Cu2In2Sn in P-3m1, No. 164 by r2SCAN -> product of resistivity and electron mean free path along the c direction 9.201 10⁻¹⁶ Ω m²
Hf2Zr2O in P-3m1 by PBEsol -> product of resistivity and electron mean free path along the c direction 14.12 10⁻¹⁶ Ω m²
SrLaAg2Sn2 in P-3m1, No. 164, lattice fixed to that of SrLaAg2Ge2 by PBEsol -> product of resistivity and electron mean free path along the c direction 18.09 10⁻¹⁶ Ω m²
ZnLaNi2As2 in P-3m1, on the lattice of MgLaNi2As2 by r2SCAN -> product of resistivity and electron mean free path along the c direction 17.49 10⁻¹⁶ Ω m²
Ca5Ga in P4/mmm, No. 123 by r2SCAN -> product of resistivity and electron mean free path along the c direction 16.86 10⁻¹⁶ Ω m²
SrMg2CuGa in I4mm, No. 107 by r2SCAN -> product of resistivity and electron mean free path along the c direction 11.14 10⁻¹⁶ Ω m²
LaGe2Al2 in I4/mmm, No. 139 by r2SCAN -> product of resistivity and electron mean free path along the c direction 9.789 10⁻¹⁶ Ω m²
ScHf3Zr2 in P-62m, No. 189 by r2SCAN -> product of resistivity and electron mean free path along the c direction 24.23 10⁻¹⁶ Ω m²
HfTiRuN3 in I4mm, on the lattice of HfTiNbN3 by PBEsol -> product of resistivity and electron mean free path along the c direction 56.08 10⁻¹⁶ Ω m²
NiAl (nickel monoaluminide) in P3m1, No. 156 by r2SCAN -> product of resistivity and electron mean free path along the c direction 15.74 10⁻¹⁶ Ω m²
Ga3NPAs in P3m1, No. 156 by PBEsol (remark: doubtful) -> product of resistivity and electron mean free path along the c direction 153.3 10⁻¹⁶ Ω m²
Nb2Pd in P4/nmm, on the lattice of V2Pd by r2SCAN -> product of resistivity and electron mean free path along the c direction 10.60 10⁻¹⁶ Ω m²
Zn2Ga2Sn in P-3m1, No. 164, lattice fixed to that of Au2Ga2Sn by PBEsol -> product of resistivity and electron mean free path along the c direction 6.630 10⁻¹⁶ Ω m²
RhPtNiAl3 in P3m1, -1.5% biaxial strain in the (0001) plane by r2SCAN -> product of resistivity and electron mean free path along the c direction 8.442 10⁻¹⁶ Ω m², E(ε) − E(0) 7.239 meV atom⁻¹, direction-averaged in-plane stress σip (positive for tension) -5.948 GPa
ZrC in P6/mmm by r2SCAN -> product of resistivity and electron mean free path along the c direction 13.41 10⁻¹⁶ Ω m²
CaMgIn in I4/mmm by PBEsol -> product of resistivity and electron mean free path along the c direction 22.00 10⁻¹⁶ Ω m²